| compound | system | functional | remark | result |
|---|---|---|---|---|
| non-crystalline Ta$_2$O$_5$ | reaction Ta-O + NH3 → Ta-NH2 + H-O of one molecule with one Ta-O bond, in the transition-state structure for one 2.04 Å bond of the attacked TaO6 unit, selected for a low-energy TS, the leaving O bridging 2 Ta at an angle of 110° | r²SCAN+rVV10 | a learned potential made the glass; other bonds change too; the attacked bond doesn't fully break | imaginary normal-mode frequency with the remainder of the glass matrix immobilized 65 1/cm; Ta–O distance (attacked atom to leaving atom) 2.17 Å; distance of the molecule's nitrogen atom from the attacked tantalum atom 3.08 Å; N(molecule)–H(transferred) distance 2.03 Å; r(leaving O···transferred H) 0.98 Å |
| dried amorphous SiO2, with strained, exposed Si and 1.4 free OH per nm² | C atom (in C4H10O3P; bonded to 2 H and 2 C; C-C 1.52 to 1.53 Å) of reacted BuPO3H2 (split into C4H10O3P (on Si) and H (on O)), coverage 0.69 per nm² | PBEsol ΔSCF on r²SCAN+rVV10 geometries | not checked against measurements; one small patch, and a learned potential made the glass; the surface is metastable, as it has a lower form; other products may be lower | core-level C 1s binding-energy shift (relative to C bonded to 2 H and 2 C in gaseous BuPO3H2, 1.52 and 1.53 Å from its heavy neighbours) 0.06 eV |